DFT results

Task: estimate the r2SCAN+rVV10 result for Fm-3m PbS(100) on Fm-3m MgO(100).
Answer: W_sep 0.507 J/m2, shortest interatomic distance across the interface 2.97 Å and dipole potential step across the interface -0.195 eV

Q: What does r2SCAN+rVV10 with HSE06 band edges give for a chalcopyrite CuBS2(101)/monoclinic BiVO4(010) heterostructure?
A: The barrier height for holes going from CuBS2 to BiVO4 is 2.13 eV and the barrier height for electrons going from BiVO4 to CuBS2 is 1.72 eV.

Task: estimate the r2SCAN+rVV10 result for CsCl-type PrMg(110) on top of fcc Cu(111), coincidence cell 4.
Answer: W_sep 2.67 J/m2, shortest interatomic distance across the interface 2.55 Å and work function of PrMg minus that of Cu -1.49 eV

Q: What does r2SCAN+rVV10 give for face-centered cubic Pt(111) on top of trigonal BaMg2Sb2(0001) (remark: this method failed a lab check: work of separation)?
A: The W_sep is 2.28 J/m2.

Task: estimate the r2SCAN+rVV10 result for monoclinic YTaO4(001) on top of trigonal SiO2(10-10).
Answer: shortest interatomic distance across the interface 1.62 Å

Q: What does r2SCAN+rVV10 give for monoclinic Lu2WO6(001) on top of tetragonal ZnP2(001), coincidence cell 2?
A: The W_sep is 1.17 J/m2, the shortest interatomic distance across the interface is 1.93 Å and the dipole potential step across the interface is -0.722 eV.

Q: What does r2SCAN+rVV10 give for cubic ZnTe(111)B on top of trigonal SrMg2As2(0001), coincidence cell 3?
A: The W_sep is 0.956 J/m2, the shortest interatomic distance across the interface is 2.32 Å and the dipole potential step across the interface is 0.690 eV.

Q: What does r2SCAN+rVV10 with HSE06 band edges give for a zircon-type HfSiO4(101)/cubic ScPtSb(110) heterostructure?
A: The barrier height for holes going from HfSiO4 to ScPtSb is -4.87 eV and the barrier height for electrons going from ScPtSb to HfSiO4 is 1.65 eV.